First-principles data

1. TaNbTiN3 (P-62c): rSCAN (remark: doubtful: it includes the strain energy of another functional's geometry) energy per atom referenced to the P-6 atomic arrangement -10.44 meV per atom